Calculated properties

Formula	Symmetry	System	Functional	Remark	Conduction-band effective mass [m₀]	experiment
Zn5SeTe4	Cm	+2% uniaxial strain along [001]	mBJ	-	0.17	-
C14H12O8S4	P-1	at 4.5 GPa	r2SCAN+D4	-	4.11	-
InZnSbTe	R3m	at the lattice parameters of ZnInAsTe	optPBE-vdW	doubtful: the gap is so narrow that the bands may be inverted	0.04	-
C3H9ClSi	P21/m	-	r2SCAN+D3(BJ)	-	0.54	-
PbCs2F2Br4	I4/mmm	at the lattice parameters of Cs2PbF2Cl4	DFT-r2SCAN	-	0.37	-
Ge6SnSe8	R-3	-	rev-vdW-DF2	doubtful: the gap is so narrow that the bands may be inverted	0.79	-
Cd3Zn3SSe5	Cm	-	DFT-PBEsol	-	0.08	-
AlIn2BN4	Amm2	-	DFT-PBEsol	-	0.12	-
Ga3BP4	I-42m	at 3 GPa	MVS	-	0.35	-
C10H16N2Se2	P-1	at 1 GPa	BEEF-vdW	-	2.29	-
Mg2Zn3S5	Imm2	-0.5% uniaxial strain along [010]	DFT-PBEsol	-	0.20	-
CdZnGeO4	P2/m	-	DFT-PBEsol	-	0.17	-
HgNiC6N6	Fm-3m	-	DFT-HSE06	-	1.48	-
Ti2P2O9	P21/c	+1.6% uniaxial strain along [010]	DFT (LDA)	doubtful	4.81	-
Sr4Ba2N3H3	C2/m	biaxially strained by +1.5% in the (010) plane	HSE03	-	0.60	-
BiLaZn2O6	R-3	strained +5.4% in shear between [11-20] and [1-100]	N12	-	0.52	-
BiYSr2O2Te3	Cm	biaxially strained by -1.2% in the (001) plane	DFT-r2SCAN	-	0.67	-
Al4B3P3As4	R3m	-	AK13	-	0.23	-
SiCl3	R-3	-2.4% biaxial strain in the (0001) plane	r2SCAN+D3(BJ)	-	1.34	-
GaScYN3	Imm2	-	LDA (VWN)	-	0.34	-
CCl4 (tetrachloromethane)	I-42m	-	rVV10	-	1.55	-
ZrMoWO8	Cm	at 6 GPa	DFT (LDA)	-	1.87	-
Sn4Se3Te	-	ultrathin sheet, ε_biax = +1.5% in plane	GLLB-SC	-	0.19	-
SiO2 (silicon dioxide)	P6322	under uniaxial strain of -1% in the [1-100] direction	DFT-PBEsol	-	0.56	SiO2 (amorphous): electron mass 0.5 m_e (film, tunnelling effective mass, thermally grown thin oxide, Fowler-Nordheim tunnelling)
CO14	R-3m	-	r2SCAN-L	-	2.23	-
LiSbO2	P4/nmm	-	DFT (LDA)	-	0.26	-
CdZn5Se4Te2	P31m	on the lattice of MgZn5Se4Te2	DFT-r2SCAN	-	0.13	-
C10H4N2S2	P-1	biaxially strained by +1% in the (010) plane	rVV10	doubtful	2.15	-
Ca3BeN2O	P4/mmm	-	HISS	-	0.41	-
NaYSn2O6	P4/mmm	on the lattice of NaLaSn2O6	r2SCAN+rVV10	-	0.25	-
As4Se2S3	C2/c	under uniaxial strain of -3.6% in the [100] direction	r2SCAN+D3(BJ)	-	0.55	-
WSe2	P-6m2	+3% biaxial strain in the (0001) plane	GFN1-xTB (tight binding)	doubtful: it relaxed to a cell whose proportions differ from the given one's by over 8%	0.64	-